{"formula": "Y₂InN₃", "sg": "Pmmm", "xc": "DFT (PBEsol)", "transverse wave speed cT in a polycrystalline solid [km/s]": 4.028, "ΘD (elastic) [K]": 554.1}
{"formula": "RuCoAl2", "sg": "P4/mmm", "case": "neutral Ru vacancy, 32-atom cell", "xc": "r2SCAN meta-GGA", "average nearest-neighbor outward relaxation at the defect site [Å]": 0.009, "maximum host-atom displacement [Å]": 0.041}
{"formula": "SrPdPtAs₂(110) surface", "sg": "P4/nmm", "case": "thickness t = 4.4 Å", "xc": "DFT (PBEsol)", "electronic DOS in a window of about ±0.2 eV centered on the Fermi energy [states/eV per atom]": 0.591}
{"formula": "LuF₃(101̄0) surface", "sg": "P3̄m1", "case": "thickness t = 13.2 Å", "xc": "PBE+D3(BJ)", "electron affinity χ [eV]": 2.05}
{"formula": "TaWC", "sg": "P3m1", "xc": "AM05", "electronic DOS in a window of about ±0.2 eV centered on the Fermi energy [states/eV per atom]": 0.326, "average electron speed at the Fermi level [10⁵ m/s]": 6.719}
{"formula": "GeC₃Si₁₂", "sg": "R3", "xc": "PET-MAD-S 1.6 (machine-learned potential)", "transverse wave speed cT in a polycrystalline solid [km/s]": 4.719, "ΘD (elastic) [K]": 636.7}
{"formula": "Y₆InAlN₈", "sg": "C2/m", "case": "carbon atom occupying a nitrogen lattice site (CN) (site 3 of 4), dopant: C, 12.5%", "xc": "DFT (PBE)", "total magnetic moment per cell [μB]": 0.991, "largest single-site spin moment (m_max) [μB]": 0.321}
{"formula": "CoNiSi₂(110) surface", "sg": "Pmm2", "case": "thickness t = 4.4 Å", "xc": "DFT (PBE)", "workfunction [eV]": 4.90}
{"formula": "wurtzite ZnS(101̄0) surface", "case": "thickness t = 13.3 Å", "xc": "DFT (PBEsol)", "remark": "doubtful: it includes the strain energy of another functional's geometry", "surface energy [J m-2]": 0.47}
{"formula": "SnSi₅Ge₆", "sg": "Cm", "case": "neutral tin antisite on the germanium site (SnGe) (site 5 of 6), periodic cell with 36 atoms", "xc": "DFT (PBEsol)", "average nearest-neighbor outward relaxation at the defect site [Å]": 0.124, "maximum host-atom displacement [Å]": 0.135}
{"formula": "In2PSb", "sg": "R-3m", "case": "(11-20) surface, 4.0 Å film", "xc": "DFT (PBE)", "mean distance to the closest neighbouring atom [Å]": 2.639, "geometric slab thickness excluding atomic radii [Å]": 2.851, "minimum atomic pair distance r_min [Å]": 2.568}
{"formula": "BaLaFe₂O₆", "sg": "Fm3̄m", "xc": "MACE-MPA-0 (machine-learned potential)", "cell volume per atom [Å3/atom]": 12.6}